Computed values

[HISS] BeZnI4 (C2): calculated largest E_g near the Fermi energy = 4.573 eV, calculated energy of the lowest unoccupied state relative to the highest occupied state = 4.573 eV